Calculated properties

## LaCuSe2 (P21/c)
TASK results
calculated offset of the lowest direct gap above the band gap from the TASK meta-GGA: 0.00 eV

## Hf2Sn(010) (Pnma, #62)
r2SCAN results
WF: 4.16 eV

## InAlO3 (P63/mmc, #194)
r2SCAN results
fully quasi-harmonic mean linear thermal expansivity at T = 300 K computed with r2SCAN: 5.5 ppm/°C
proportion of the positive part of the thermal expansion coefficient α at 300 K cancelled by phonons with Grüneisen parameter γ < 0, from the r2SCAN functional: 2 %
minimum eigenvalue of the thermal expansion tensor at T = 300 K calculated with r2SCAN: 2.5 ppm/°C
r2SCAN linear thermal expansion coefficient (LTEC) along the direction of maximum expansion at 300 K: 6.8 ppm/°C

## marcasite-type ruthenium diarsenide
r2SCAN results
modulus of rigidity: 119 GPa
Young's modulus of elasticity: 288 GPa